Calculated properties

a-InGaZnO4 model prepared by cooling at 3 K/ps, O atom (bonded to 2 In, 1 Ga and 1 Zn at 1.85 to 2.19 Å), defect-free, quenched sample 4 by r²SCAN with semicore states (remark: such values missed their lab check; a learned potential made the glass; the sign means little, as η is near 1) => ¹⁷O quadrupolar coupling constant C_Q -2.51 MHz